Al4 Cu2 Ir1 [Cmmm] by GGA-PBEsol -> bulk modulus 147 GPa
Cs2IrCl2Br4 [I4/mmm] by SevenNet-0 (machine-learned potential) -> bulk modulus 10 GPa
Cd2MgSbBi [Cmc21] by MACE-MPA-0 (machine-learned potential) -> bulk modulus 34 GPa
TiCo2Zn3 [Cmmm] by PET-OMat-S (machine-learned potential) -> bulk modulus 123 GPa
Al2 W1 Zn1 [I4/mmm] by PET-OMAD-S (machine-learned potential) -> bulk modulus 146 GPa
Au1 In1 Ni2 [P4/mmm] by PET-OMat-S (machine-learned potential) -> bulk modulus 143 GPa
MgHg5S6 [C222] by BEEF-vdW -> bulk modulus 46 GPa
As1 Bi1 Rh2 S2 [P21] by GGA-PBEsol -> bulk modulus 142 GPa
Ni3 Sr2 [P-3m1] by GGA-PBEsol -> bulk modulus 40 GPa
Ca4NiPd3Zn2 [C2] by PET-OMat-S (machine-learned potential) -> bulk modulus 58 GPa
Cd1 N2 Zr1 [I41/amd] by GGA-PBEsol -> bulk modulus 182 GPa
Cd3 S6 Te2 Zn5 [P3m1] by r²SCAN -> bulk modulus 61 GPa
Cr1 Hf2 Pt1 [P4/mmm] by r²SCAN -> bulk modulus 162 GPa
As1 In6 P4 Sb1 [C222] by GFN1-xTB (tight binding) -> bulk modulus 61 GPa
RhPdNi2Ge2 [P4mm] by MACE-MPA-0 (machine-learned potential) -> bulk modulus 165 GPa
Nb4 Zn3 [P6/mmm] by LDA -> bulk modulus 189 GPa